Computed values

According to DFT (r2SCAN), Sc5TeSe4 in Immm, #71 has an absorptive part of the interband relative permittivity at 0.5 eV of 29, an absorptive part of the interband relative permittivity at 0.75 eV of 9.6, an absorptive part of the interband relative permittivity at 1 eV of 5.7, an absorptive part of the interband relative permittivity at 1.25 eV of 4.4, an absorptive part of the interband relative permittivity at 1.5 eV of 3.7 and an absorptive part of the interband relative permittivity at 2 eV of 2.4.

At the DFT (r2SCAN) level, CsRu(SO4)2 in C2/m shows a hull distance of 0.0 meV per atom, a cohesive energy of the solid of 4.47 eV atom⁻¹ and a theoretical density of 3.86 g/cm3.